DFT results

At the HSE06 hybrid DFT level, IrW$_3$Ta$_4$ in #47 shows a DOS within ~0.4 eV of E$_F$ of 0.408 states/eV per atom.
According to SCAN, Pb$_2$Ti$_6$O in #164 has a DOS within ~0.4 eV of E$_F$ of 0.948 states/eV per atom.
At the DFT (PBEsol) level, a La atom occupying a Sr lattice site (La$_{Sr}$) in Ag$_2$CaSr$_2$ in #127 (1 out of 12) shows a DOS within ~0.4 eV of E$_F$ of 0.708 states/eV per atom.
According to SOGGA, Al substituting for Si in Pd2Si in P4/nmm (1 in 8) has a DOS within ~0.4 eV of E$_F$ of 0.148 states/eV per atom.
At the DFT (PBEsol) level, Zn$_6$AuMn in #123 shows a DOS within ~0.4 eV of E$_F$ of 0.345 states/eV per atom, a spin polarisation in the vicinity of the Fermi level of -21.67 %, a G$_H$ of 41.13 GPa, an E$_{Hill}$ of 110.3 GPa, a C$_{11}$ of 171.0 GPa and a C$_{12}$ of 69.78 GPa.
According to r2SCAN meta-GGA, a Ta atom occupying a Ti lattice site (Ta$_{Ti}$) in RhTi$_2$ in #139 (1 out of 18) has a DOS within ~0.4 eV of E$_F$ of 0.549 states/eV per atom.
According to MS-B86bl, Cu$_4$PtTi in #216 has a DOS within ~0.4 eV of E$_F$ of 0.494 states/eV per atom.
At the SG4 level, Cu$_6$PdRh in #123 shows a DOS within ~0.4 eV of E$_F$ of 0.706 states/eV per atom.
At the r²SCAN+SOC level, a neutral vacant P site (Va$_{P}$) in Cu$_5$PdBaP$_2$ in #123 (36-atom simulation cell) shows a DOS within ~0.4 eV of E$_F$ of 0.317 states/eV per atom.
According to mBEEF, Sr3NiAl3Ge2 in P31m has a DOS within ~0.4 eV of E$_F$ of 0.415 states/eV per atom.
At the BEEF-vdW level, ZrFeCoGa in F-43m shows a DOS within ~0.4 eV of E$_F$ of 0.513 states/eV per atom.
At the TM level, W$_2$GeSi$_3$ in #11 shows a DOS within ~0.4 eV of E$_F$ of 0.146 states/eV per atom.
At the SCAN level, an Ag atom occupying a Mn lattice site (Ag$_{Mn}$) in B2 PdMn (25% Ag doping) (remark: not the ground state) shows a DOS within ~0.4 eV of E$_F$ of 0.339 states/eV per atom, a spin polarisation in the vicinity of the Fermi level of -25.55 %, a total magnetization of the cell of 14.12 μB and a largest single-site spin moment (m$_{max}$) of 4.223 μB.
According to BEEF-vdW, molybdenum iron boride in #127 has a DOS within ~0.4 eV of E$_F$ of 0.550 states/eV per atom, a spin polarisation in the vicinity of the Fermi level of -18.52 % and a largest single-site spin moment (m$_{max}$) of 1.759 μB.
According to DFT-LDA, Ba2AuCu in Pmc21 has a DOS within ~0.4 eV of E$_F$ of 0.628 states/eV per atom.
At the HSE06 hybrid DFT level, an As atom occupying a Co lattice site (As$_{Co}$) in Heusler AlCo$_2$Ta (1 out of 16) shows a DOS within ~0.4 eV of E$_F$ of 0.157 states/eV per atom, a spin polarisation in the vicinity of the Fermi level of 71.87 %, a total magnetization of the cell of 18.06 μB and a largest single-site spin moment (m$_{max}$) of 1.554 μB.
At the DFT (PBEsol) level, a Mg atom occupying an In lattice site (Mg$_{In}$) (site 1 of 2) in In$_3$Au$_{13}$ in #187 (1 out of 6) (remark: doubtful) shows a DOS within ~0.4 eV of E$_F$ of 0.288 states/eV per atom.
According to HSE06 hybrid DFT, Sn substituting for Pt in L11 PtCu in R-3m (6.25% Sn) has a DOS within ~0.4 eV of E$_F$ of 0.353 states/eV per atom.
According to v2-sregTM, CuFe$_2$ScZr$_2$ in #107 (remark: doubtful: the average over energy may be far from the value at the Fermi level itself, and can even change the other way) has a DOS within ~0.4 eV of E$_F$ of 0.660 states/eV per atom.
At the r²SCAN+SOC level, a neutral C vacancy (next to 5 Hf and 1 Zr) in Hf3Zr2C2N3 in I4mm (50-atom cell) shows a DOS within ~0.4 eV of E$_F$ of 0.252 states/eV per atom.
At the DFT (PBEsol) level, a neutral Pt vacancy (10-fold site) in HfPt2NiSi4 in Pm (32-atom cell) shows a DOS within ~0.4 eV of E$_F$ of 0.376 states/eV per atom.
According to r²SCAN-L, a neutral O vacancy in KLi6IrO6 in R-3m (28-atom cell) has a DOS within ~0.4 eV of E$_F$ of 0.247 states/eV per atom, a spin polarisation in the vicinity of the Fermi level of -83.90 %, a total magnetization of the cell of 4 μB and a largest single-site spin moment (m$_{max}$) of 1.382 μB.
At the HISS level, a neutral vacant B site (Va$_{B}$) in Pt$_5$B$_2$ in #2 (28-atom simulation cell) shows a DOS within ~0.4 eV of E$_F$ of 0.266 states/eV per atom.
According to r2SCAN meta-GGA, Nb substituting for In (site 1 of 2) in InSb-IV in Cmcm (1 in 12) (remark: doubtful: a missing or small moment may come from starting with too little spin, or none) has a DOS within ~0.4 eV of E$_F$ of 0.469 states/eV per atom.